Formula, Space group, Functional, V/N [Å^3/atom]
triclinic As2 Ca1 S6 Si1, "P1, triclinic", r2SCAN, 26
tetragonal As2 O9 V3, "P4bm, tetragonal", r2SCAN+U, 13
MgSi5, P31m, r2SCAN, 20
trigonal Al1 Cu5 Fe1 O13 Rh5, "P3m1, trigonal", r2SCAN+U, 11
monoclinic Ge1 Se5 V2, "Pm, monoclinic", r2SCAN+rVV10, 23
monoclinic Ba3 Ir1 O6, "C2/m, monoclinic", r2SCAN, 17
monoclinic P3 Sc2 Y2 Zr1, "P21/m, monoclinic", r2SCAN+rVV10, 21
monoclinic As2 Cu4 P2 Ti1, "P2/m, monoclinic", r2SCAN+rVV10, 16
rhombohedral Ca2 Cu1 Li1 S2 Se1, "R3m, rhombohedral", r2SCAN, 20
hexagonal Ba2 O3 Sn1, "P63/mcm, hexagonal", r2SCAN, 20
GaSnTaO6, P-1, r2SCAN+rVV10, 11
tetragonal Ag1 Co1 Mo1 Si1 V1 Zn1, "P4/nmm, tetragonal", r2SCAN, 14